r2SCAN+U run on Ni4GeVO8 (#119) finished: single-crystal elastic constant C11 = 321 GPa, single-crystal elastic constant C12 = 138 GPa, single-crystal elastic constant C13 = 150 GPa, single-crystal elastic constant C33 = 312 GPa, single-crystal elastic constant C44 = 86.5 GPa, single-crystal elastic constant C66 = 55.7 GPa